DFT results

## Al5Cu4Fe (P4/mmm, #123)
GGA-PBEsol results
bulk modulus: 143 GPa

## Cd3SSeTe (Imm2)
GGA-PBE results
bulk modulus: 44 GPa

## ScLiNCl (R3m, #160)
PET-MAD-S 1.6 (machine-learned potential) results
bulk modulus: 75 GPa

## NbLuO4 (P2_1, #4)
GGA-PBE results
bulk modulus: 157 GPa

## BeZr (C2/m, #12)
PET-OMAD-S (machine-learned potential) results
bulk modulus: 97 GPa

## Cu4ICl3 (P-43m)
GFN1-xTB (tight binding) results
bulk modulus: 57 GPa

## YIn3N4 (Cmmm)
PET-OMat-S (machine-learned potential) results
bulk modulus: 170 GPa

## Si3Ge5 (P-43m, #215)
r²SCAN results
bulk modulus: 82 GPa

## rock-salt ZrN (Fm-3m, #225)
PET-OMat-S (machine-learned potential) results
bulk modulus: 239 GPa
experiment: bulk modulus 249 GPa (cubic rocksalt)

## GaAlIn2S6 (P1, #1)
PET-OMAD-S (machine-learned potential) results
bulk modulus: 26 GPa

## Ni3Fe2 (R-3m, #166)
MACE-MPA-0 (machine-learned potential) results
bulk modulus: 180 GPa

## In2Sc2YN5 (Immm, #71)
PET-OMAD-S (machine-learned potential) results
bulk modulus: 180 GPa

## Ga5PAs4 (R3m, #160)
GGA-PBEsol results
bulk modulus: 72 GPa

## ZrHf4CN4 (Imm2, #44)
PET-MAD-S 1.6 (machine-learned potential) results
bulk modulus: 217 GPa

## ZnSiN2 (P3m1, #156)
MACE-MPA-0 (machine-learned potential) results
bulk modulus: 165 GPa

## FeBi2ScO6 (R3, #146)
CHGNet 0.3.0 (machine-learned potential) results
remark: not the ground state
bulk modulus: 85 GPa

## SnHf3C4 (P-43m, #215)
PET-OMat-S (machine-learned potential) results
bulk modulus: 137 GPa

## Al3FeCo2Ni2 (I4mm)
SevenNet-l3i5 (machine-learned potential) results
bulk modulus: 174 GPa

## HfTi2CN2 (I4/mmm, #139)
GGA-PBEsol results
bulk modulus: 275 GPa

## MgCdZnO3 (P3m1)
SevenNet-l3i5 (machine-learned potential) results
bulk modulus: 149 GPa

## Ag3CaLi2 (P-3m1, #164)
GGA-PBE results
bulk modulus: 38 GPa

## Sn2CuAu (P-3m1, #164)
SevenNet-0 (machine-learned potential) results
bulk modulus: 75 GPa

## Hg3Pb2CdS3Se3 (P31m, #157)
PET-OMat-S (machine-learned potential) results
bulk modulus: 39 GPa

## CdHgZn2S4 (P3m1)
Stillinger-Weber (force field) results
bulk modulus: 83 GPa